Simulation summary

ωB97M-V/C-PCM//B3LYP-D4 gives the aqueous oxidation of the Si-H bond of SiH2(SiH3)-H (a cluster model of silicon) by H2O2 with F⁻ (3 further explicit waters, etchant at 1 mol/L, its parts already together, multistep oxidation) (remark: this method missed its lab check) a Gibbs free energy of activation ΔG‡ at 25 °C for the greatest climb from the reactants or any previously reached minimum of 126.0 kJ mol⁻¹ and a log10 of the reaction rate per bond in 1/s from the Eyring equation at 25 °C with the preassociated etchant complex at 1 M of -9.3.

PBE0-D3(BJ)/SMD//B3LYP-D4 gives Ga-N bond breaking by H2SO4(aq) in GaN modeled as a Ga(OH)2(H2O)-NHGa(OH)2(H2O) cluster (3 further explicit waters, etchant at 1 mol/L, its parts already together, a path on which the metal first binds the new group) (remark: this method missed its lab check; the metal has fewer neighbors than in many solids, so may react far more easily than its film; the metal may hold too few waters; ωB97M-V's barriers on metals are below measured ones; forms with a further bridge, which can be much lower, were left out) a Gibbs free energy of activation ΔG‡ at 25 °C for the greatest climb from the reactants or any previously reached minimum of 69.6 kJ mol⁻¹ and a log10 of the reaction rate per bond in 1/s from the Eyring equation at 25 °C with the preassociated etchant complex at 1 M of 0.6.

ωB97M-V/SMD//B3LYP-D4 predicts that Ge–Ge bond rupture on H₂O attack in aqueous medium (germanium represented by the cluster Ge(GeH3)(OH)2–GeH3) (2 further explicit waters, in pure water, an alternative to the lowest path found, direct path with no adduct) (remark: this method missed its lab check; ωB97M-V's barriers for Ge and SiGe are far above those from measured etch rates) has a Gibbs free energy of activation ΔG‡ at 25 °C for the greatest climb from the reactants or any previously reached minimum of 148.1 kJ mol⁻¹.

ωB97M-V/C-PCM//B3LYP-D4 gives aqueous H2O2/F⁻ oxidation of the Si-H bond of SiF3-H (3 further explicit waters, etchant at 1 mol/L, its parts already together, multistep oxidation) (remark: this method missed its lab check) an activation free energy at 25 °C (largest rise from the reactants or any earlier minimum, on or off the pathway) of 73.6 kJ mol⁻¹ and a log10 of the reaction rate per bond in 1/s from the Eyring equation at 25 °C with the preassociated etchant complex at 1 M of -0.1.

PBE0-D3(BJ)/SMD//B3LYP-D4 gives the attack of HF(aq) that breaks the Si–N bond of SiF3-N(SiH3)2 (a cluster representing silicon nitride) (2 further explicit waters, etchant at 1 mol/L, associative path) (remark: this method missed its lab check; ωB97M-V's Si-N barriers are far below those from measured etch rates) a Gibbs free energy of activation ΔG‡ at 25 °C for the greatest climb from the reactants or any previously reached minimum of 36.2 kJ mol⁻¹ and a base-10 logarithm of the per-bond Eyring rate in s⁻¹ at 25 °C and an etchant concentration of 1 mol L⁻¹ of 6.4.

ωB97M-V/SMD//B3LYP-D4 predicts that Si–Si bond scission by HF2⁻ in water for the silicon model cluster Si(OH)3–SiH(SiH3)2 (3 further explicit waters, etchant at 1 mol/L, associative path) (remark: this method missed its lab check) has a Gibbs free energy of activation ΔG‡ at 25 °C for the greatest climb from the reactants or any previously reached minimum of 46.0 kJ mol⁻¹, a base-10 logarithm of the per-bond Eyring rate in s⁻¹ at 25 °C and an etchant concentration of 1 mol L⁻¹ of 4.7 and a log_10 of the second-order transition-state theory rate constant per bond in M⁻¹ s⁻¹ (25 °C, dilute limit) of 4.7.

PBE0-D3(BJ)/SMD//B3LYP-D4 gives Si–O bond cleavage in Si(OH)2F-OSi(OH)3 (a cluster model of SiO2) by HF2⁻ in aqueous solution (6 further explicit waters, etchant at 1 mol/L, associative path) (remark: this method missed its lab check) a Gibbs free energy of activation ΔG‡ at 25 °C for the greatest climb from the reactants or any previously reached minimum of 50.4 kJ mol⁻¹ and a base-10 logarithm of the per-bond Eyring rate in s⁻¹ at 25 °C and an etchant concentration of 1 mol L⁻¹ of 4.0.

LC-ωPBE-D3(BJ)/SMD//B3LYP-D4 predicts that aqueous-phase Si–P bond scission in the cluster model Si(OH)3–PH2 of P-doped Si, etchant HF2⁻ (3 further explicit waters, etchant at 1 mol/L, associative path) (remark: this method missed its lab check) has a Gibbs free energy of activation ΔG‡ at 25 °C for the greatest climb from the reactants or any previously reached minimum of 55.0 kJ mol⁻¹ and a base-10 logarithm of the per-bond Eyring rate in s⁻¹ at 25 °C and an etchant concentration of 1 mol L⁻¹ of 3.2.

PBE0-D3(BJ)/SMD//B3LYP-D4 gives the aqueous cleavage of the Si-O bond of Si(OH)3-OSi(OH)3 (a cluster model of SiO2) by H3PO4 (3 further explicit waters, etchant at 1 mol/L, a second alternative to the lowest path found, associative path) (remark: this method missed its lab check) a Gibbs free energy of activation ΔG‡ at 25 °C for the greatest climb from the reactants or any previously reached minimum of 76.4 kJ mol⁻¹.

ωB97M-V/C-PCM//B3LYP-D4 gives the reaction in which HO2⁻ in water oxidizes the silicon–silicon bond of the Si model cluster SiH(SiH3)2-SiH3 (no further explicit waters, etchant at 1 mol/L, multistep oxidation) (remark: this method missed its lab check; with so few waters the barrier may be far off) a Gibbs free energy of activation ΔG‡ at 25 °C for the greatest climb from the reactants or any previously reached minimum of 28.8 kJ mol⁻¹ and a base-10 logarithm of the per-bond Eyring rate in s⁻¹ at 25 °C and an etchant concentration of 1 mol L⁻¹ of 7.7.

r2SCAN-D4/SMD//B3LYP-D4 gives H2O2-mediated cleavage of the Hf–N bond in aqueous solution (O–O bond preserved, oxidised hafnium nitride surface modelled as a HfF3-NHHf(OH)3 cluster) (3 further explicit waters, etchant at 1 mol/L, a path on which the metal first binds the new group) (remark: this method missed its lab check; the metal has fewer neighbors than in many solids, so may react far more easily than its film; the metal may hold too few waters; ωB97M-V's barriers on metals are below measured ones; forms with a further bridge, which can be much lower, were left out) a Gibbs free energy of activation ΔG‡ at 25 °C for the greatest climb from the reactants or any previously reached minimum of 64.1 kJ mol⁻¹ and a base-10 logarithm of the per-bond Eyring rate in s⁻¹ at 25 °C and an etchant concentration of 1 mol L⁻¹ of 1.6.

ωB97M-V/SMD//B3LYP-D4 gives the aqueous cleavage of the Al-N bond of Al(NH2)2(NH3)-NHAl(NH2)2(NH3) (a cluster model of AlN) by F⁻ (3 further explicit waters, etchant at 1 mol/L, an alternative to the lowest path found, a path on which the metal first binds the new group) (remark: this method missed its lab check; the metal has fewer neighbors than in many solids, so may react far more easily than its film; the metal may hold too few waters; ωB97M-V's barriers on metals are below measured ones; forms with a further bridge, which can be much lower, were left out) a Gibbs free energy of activation ΔG‡ at 25 °C for the greatest climb from the reactants or any previously reached minimum of 63.2 kJ mol⁻¹.

ωB97M-V/C-PCM//B3LYP-D4 gives Ge–Se bond cleavage in GeH2(OH)-SeGeH3 (a cluster model of GeSe) by OH⁻ in aqueous solution (3 further explicit waters, etchant at 1 mol/L, direct path with no adduct) (remark: this method missed its lab check) a Gibbs free energy of activation ΔG‡ at 25 °C for the greatest climb from the reactants or any previously reached minimum of 30.4 kJ mol⁻¹ and a base-10 logarithm of the per-bond Eyring rate in s⁻¹ at 25 °C and an etchant concentration of 1 mol L⁻¹ of 7.5.

LC-ωPBE-D3(BJ)/SMD//B3LYP-D4 predicts that Al-N bond breaking by HBr(aq) in AlN modeled as an Al(OH)2(H2O)-NHAl(OH)2(H2O) cluster (3 further explicit waters, etchant at 1 mol/L, its parts already together, a path on which the metal first binds the new group) (remark: this method missed its lab check; the metal has fewer neighbors than in many solids, so may react far more easily than its film; the metal may hold too few waters; ωB97M-V's barriers on metals are below measured ones; forms with a further bridge, which can be much lower, were left out) has a Gibbs free energy of activation ΔG‡ at 25 °C for the greatest climb from the reactants or any previously reached minimum of 79.1 kJ mol⁻¹ and a log10 of the reaction rate per bond in 1/s from the Eyring equation at 25 °C with the preassociated etchant complex at 1 M of -1.1.

PBE0-D3(BJ)/SMD//B3LYP-D4 predicts that the aqueous cleavage of the Si-Si bond of Si(SiH3)(OH)2-SiH3 (a cluster model of silicon) by water (6 further explicit waters, in pure water, an alternative to the lowest path found, associative path) (remark: this method missed its lab check) has a Gibbs free energy of activation ΔG‡ at 25 °C for the greatest climb from the reactants or any previously reached minimum of 78.8 kJ mol⁻¹.

PBE0-D3(BJ)/SMD//B3LYP-D4 gives Si–Si bond breaking by F⁻ attack on SiF3-Si(OH)3 in water (cluster model for Si) (3 further explicit waters, etchant at 1 mol/L, an alternative to the lowest path found, associative path) (remark: this method missed its lab check; rough, as a constrained structure stands in for a saddle) a Gibbs free energy of activation ΔG‡ at 25 °C for the greatest climb from the reactants or any previously reached minimum of 106.6 kJ mol⁻¹.